Calculated properties

Task: estimate the r2SCAN meta-GGA result for the 99Ru Mössbauer parameters of Ru₂Mg₃La₃ (C2/m, No. 12).
Answer: δ(Ru) relative to metallic Ru -0.35 mm/s, ruthenium nuclear quadrupole coupling e²Qq 1.11 mm/s, electric field gradient V_zz at Ru 14.3 ×10²¹ V/m² and electric field gradient asymmetry η at the ruthenium nucleus 0.95

Task: estimate the r2SCAN meta-GGA result for Cu₂RhMg₃Y₃ (P6̄2m, No. 189).
Answer: shear modulus 18.6 GPa, tensile modulus 51.2 GPa, Poisson's ratio (μ) 0.37, volumetric mass density 4.95 g/cm³, bulk modulus −V(∂P/∂V) 68.0 GPa and elastic anisotropy index Aᵁ 0.37

Task: estimate the r2SCAN+U result for CoCa₂F₇ (Pnma, No. 62).
Answer: DOS effective mass m_d* of the conduction band 25 m_0, CB effective density of states at 300 K 3.2e+21 cm^-3, separation between the lowest conduction band and the next one of the same spin 0.00 eV, hole mass 28 m_0, valence-band density-of-states effective mass 23 m_0 and valence band effective density of states N_v at 300 K 2.8e+21 cm^-3

Q: What does r2SCAN+U give for Pu₂Cs₃Br₉ (P3̄m1, No. 164)?
A: The magnetic moment is 0.00 μ_B/atom.

Task: estimate the r2SCAN meta-GGA result for Cu₂IrSc₆ (Immm, No. 71).
Answer: volume-normalised absorption cross-section of a small spherical particle in water over 400–700 nm 19 μm²/μm³ and volume-normalised absorption cross-section of a small spherical particle in water over 700–1350 nm 5.2 μm²/μm³

Task: estimate the r2SCAN+U result for Pu₃U₂O₁₀ (C2/m, No. 12).
Answer: magnetic moment 1.07 μ_B/atom

Q: What does r2SCAN meta-GGA give for Ti2Ta5 (I4/mmm)?
A: The Ti-site μ_spin magnitude (incl. SOC) is 0.84 μ_B.

Q: What does r2SCAN+rVV10 give for C30H28Co2N6O10 (P-1)?
A: The number of 2p electrons per carbon atom in filled states is 2.6, the occupied C 2p band center relative to the valence band maximum is -5.90 eV, the number of 2p electrons per oxygen atom in filled states is 4.8 and the occupied O 2p band center relative to the valence band maximum is -4.67 eV.

Task: estimate the r2SCAN meta-GGA result for Ir₃LaBa₂O₁₂ (R3̄m, No. 166).
Answer: largest sphere-integrated spin magnetic moment 0.69 μ_B

Q: What does r2SCAN meta-GGA give for AlCuPdZr (P6₃mc, No. 186)?
A: The incompressibility is 145 GPa.

Task: estimate the r2SCAN+rVV10 result for MnKSb (P4/nmm, No. 129).
Answer: DOS effective mass m_d* of the conduction band 3.5 m_0, CB effective density of states at 300 K 1.6e+20 cm^-3, separation between the lowest conduction band and the next one of the same spin 0.00 eV, hole mass 0.77 m_0, valence-band density-of-states effective mass 3.6 m_0 and valence band effective density of states N_v at 300 K 1.7e+20 cm^-3

Q: What does r2SCAN meta-GGA give for TiSi2-type titanium digermanide?
A: The DOS(E_F) is 0.33 per eV per atom.